Computed values

1. a bilayer of HfSSe (S-Hf-Se from the bottom) on ZrS2 in AbC CbA stacking, sites lettered from the bottom, anions in capitals, strained to a common lattice: rev-vdW-DF2 (remark: not checked against measurements) ΔV (top vacuum − bottom vacuum) 26.9 mV
2. antiparallel bilayer of MgCl₂ on PtSe₂ halfway between AbC AcB and AbC BaC stacking, site order bottom to top, uppercase = anion, coherently strained layers: rev-vdW-DF2 (remark: not checked against measurements) ΔV (top vacuum − bottom vacuum) 173.6 mV
3. AbA BcB-stacked Janus bilayer MoSSe (S-Mo-Se/Se-Mo-S), biaxial strain of -4%, stacking sequence read from the bottom up, capital letters denote anions: rev-vdW-DF2 (remark: not checked against measurements) ΔV (top vacuum − bottom vacuum) -22.9 mV, wavenumber of the rigid-layer shear mode 17.4 cm-1, layer-breathing mode (LBM) frequency for rigid layers 31.4 cm-1, energy separation of the two uppermost valence bands at the K point 29 meV, site-averaged interlayer electrostatic potential difference φ_upper − φ_lower -19.4 mV
4. antiparallel bilayer of CdCl₂ on HfSe₂ halfway between AbC AcB and AbC BaC stacking, site order bottom to top, uppercase = anion, coherently strained layers: HSE06-D3(BJ) on r2SCAN+rVV10 geometries (remark: not checked against measurements) ΔV (top vacuum − bottom vacuum) 45.3 mV
5. bilayer of BP on MoSSe in AbA Ca stacking (sites lettered from the bottom, anions upper case, MoSSe as Se-Mo-S from the bottom), site order bottom to top, uppercase = anion, coherently strained layers: optB86b-vdW (remark: not checked against measurements) ΔV (top vacuum − bottom vacuum) -525.6 mV, layer-breathing mode (LBM) frequency for rigid layers 52.6 cm-1
6. antiparallel GaSe-type AlSe/HfSe₂ heterobilayer (AlSe on top) in AbC/AccA stacking, site order bottom to top, uppercase = anion, coherently strained layers: optB86b-vdW (remark: not checked against measurements) ΔV (top vacuum − bottom vacuum) 85.6 mV, wavenumber of the rigid-layer shear mode 14.9 cm-1, layer-breathing mode (LBM) frequency for rigid layers 29.7 cm-1
7. bilayer of GaSe-type Ga2SSe (S-Ga-Ga-Se from the bottom) in AbbA BaaB stacking, sites labeled bottom to top, uppercase for anions and lowercase for cations: r2SCAN+rVV10 (remark: not checked against measurements) ΔV (top vacuum − bottom vacuum) 421.6 mV, interlayer electron transfer (bottom to top) 0.29 ×10¹² cm⁻²
8. a bilayer of BiTeCl (Te-Bi-Cl from the bottom) in AbC AcB stacking, sites lettered from the bottom, anions in capitals: rev-vdW-DF2 (remark: not checked against measurements) ΔV (top vacuum − bottom vacuum) -1946.9 mV, wavenumber of the rigid-layer shear mode 12.6 cm-1, layer-breathing mode (LBM) frequency for rigid layers 22.9 cm-1
9. 3-layer stack of α-In2Se3-type In2S3 (fourfold side down) in AbBcA BcCaB CaAbC stacking, sites labeled bottom to top, uppercase for anions and lowercase for cations: DFT-LDA (remark: not checked against measurements; rough, as the gap is nearly or fully closed) ΔV (top vacuum − bottom vacuum) -2932.7 mV, out-of-plane 2D polarisation (positive upwards) -25.967 pC/m
10. bilayer of H-MoSeTe (Se-Mo-Te from the bottom) in AbA BcB stacking, sites labeled bottom to top, uppercase for anions and lowercase for cations: HSE06-D3(BJ) on r2SCAN+rVV10 geometries (remark: not checked against measurements) ΔV (top vacuum − bottom vacuum) 1459.9 mV
11. AbbA CbA HfSSe/GaSe bilayer, HfSSe on top with its Se plane facing GaSe, then Hf, then S, site order bottom to top, uppercase = anion, coherently strained layers: HSE06-D3(BJ) on r2SCAN+rVV10 geometries (remark: not checked against measurements) ΔV (top vacuum − bottom vacuum) 36.4 mV
12. bilayer of SnSSe (Se-Sn-S from the bottom) on GaSe midway between AbbA BcA and AbbA CaB stacking, site order bottom to top, uppercase = anion, coherently strained layers: HSE06-D3(BJ) on r2SCAN+rVV10 geometries (remark: not checked against measurements) ΔV (top vacuum − bottom vacuum) -339.0 mV